An O atom (bonded to 1 Ga and 2 Zn; 3.63 Å from the defect) at interstitial H (charge -1; as a hydroxyl; nearest metals Zn at 2.3 Å, Zn at 2.3 Å, Ga at 2.4 Å, Zn at 2.4 Å and Zn at 2.6 Å) in amorphous GaZnO_x (Ga/Zn = 1/5) was studied in r²SCAN (remark: not checked against measurements; a learned potential made the glass; it may ionize in a larger cell; metals trap two of the electrons, and in HSE06 such forms are almost never as stable as charge +1; without the cell's charged background, about 0.2 eV higher per unit of positive charge; with the core hole its sign may differ), where its ΔEB(O 1s, initial state) with respect to the pristine-film O average equals -0.34 eV and its initial-state O 1s core-level binding energy shift relative to the same atom in the defect-free structure equals 0.03 eV. Within r²SCAN, an O atom (bonded to 4 In; 3.28 Å from the defect) at an O vacancy holding one H (charge +1; as H on metal; the missing O was bonded to 4 In; nearest metals In at 2.1 Å, In at 2.2 Å, In at 2.3 Å, In at 2.8 Å and In at 3.8 Å) in amorphous In-Ga-Zn oxide (In:Ga:Zn = 4:1:1) (remark: not checked against measurements; a learned potential made the glass; without the cell's charged background, about 0.2 eV higher per unit of positive charge; with the core hole its sign may differ) is found to have a ΔEB(O 1s, initial state) with respect to the pristine-film O average of 0.28 eV and an initial-state O 1s core-level binding energy shift relative to the same atom in the defect-free structure of 0.22 eV.